At the DFT-r2SCAN level, a (10-11)-oriented surface of Au3Ag2In3 (P6_3/mcm, hexagonal) (11.0 Å thick film) shows a γ_surf of 0.79 J/m2.
According to DFT (LDA), a (110)-oriented surface of Zr2VN2 (C2/m, monoclinic) (8.2 Å thick film) (remark: doubtful: it includes the strain energy of another functional's geometry) has a γ_surf of 2.95 J/m2.
According to N12, Li3OsO4 (C2/m, monoclinic) (remark: not the ground state; doubtful: it includes the strain energy of another functional's geometry) has a heat of formation of -1.51 eV atom⁻¹.
At the DFT (LDA) level, a Ni-on-Mn substitution (Ni_Mn) in full-Heusler MnCo2Ge (site fraction 1/8) shows a substitutional energy of 0.33 eV.
At the HSEsol level, a neutral vacancy on the Ge sublattice (V_Ge) in Y2Ge2Bi (P4/mbm, tetragonal) (cell size N_atoms = 30) shows an electronic density of states near the Fermi level (within about 0.4 eV) of 0.404 states/eV per atom.
According to DFT-r2SCAN, NiAlS2 (I-42d, tetragonal) has an a-axis length of 5.261 Å and a c-axis length of 10.24 Å.
According to DFT-r2SCAN, a C-on-N substitution (C_N) (site 6 of 8) in Ga7AlN8 (P3m1, trigonal) (4.17% C substitution) has an a-axis length of 3.174 Å, a c-axis length of 20.73 Å, a mean distance between the dopant and its 4 nearest neighbours of 1.956 Å and a volumetric strain based on volume per atom of 0.476 %.
At the DFT-r2SCAN level, PtSbSe (P3m1, trigonal) shows a heat of formation of -0.39 eV atom⁻¹.